## substrate-free ZrO2 film with a thickness of 8 cation layers, cut parallel to the (011) plane of the polar Pca21 crystal, polar axis along c, 3 H2O adsorbed on each surface per 38 Å² cell
LDA on r2SCAN+rVV10 geometries results
remark: not checked against measurements; includes the effect of the field from its faces' net charge
surface excess energy per unit area relative to the parent crystal and gaseous H2O at 0 K, averaged over both sides: -0.354 J m-2
ΔE vs. bulk m-phase (P21/c) and free H2O at 0 K: -64.4 meV per cation

## free-standing (001) slab of tetragonal (P42/nmc) HfO2 with 6 cation layers, 1 adsorbed HF per face per 25 Å² surface unit cell, indices based on a 3.6 × 3.6 × 5.2 Å unit cell
r2SCAN+rVV10 results
remark: not checked against measurements; the film left that phase as it relaxed, and what it became depends on the search
surface excess energy per unit area relative to the parent crystal and gaseous HF at 0 K, averaged over both sides: -0.042 J m-2
ΔE vs. bulk m-phase (P21/c) and free HF at 0 K: 116.7 meV per cation
ΔE per adsorbed HF with respect to the clean film (negative when adsorption is favored): -2.882 eV

## a free-standing (001) film of 6 cation layers cut from polar orthorhombic (Pca21) Hf0.5Zr0.5O2, polar axis c, Hf and Zr in alternate planes, with 1 × (O replaced by NH) on each face per 26 Å² cell, faces named by its polarization as cut
one-shot HSE06 on r2SCAN+rVV10 orbitals and geometries results
remark: not checked against measurements; the film left that phase as it relaxed, and what it became depends on the search
slab excess energy over the bulk crystal and isolated NH3 and H2O at 0 K, divided by the combined area of both faces: 1.976 J m-2
energy measured from bulk monoclinic (P21/c) and reservoirs of free NH3 and H2O at 0 K: 610.4 meV per cation